Calculated properties

LaRh3 (space group R-3m) by r²SCAN → absorption cross section per unit volume of a small sphere in water from 400 to 700 nm 13 μm²/μm³, absorption cross section per unit volume of a small sphere in water from 700 to 1350 nm 3.3 μm²/μm³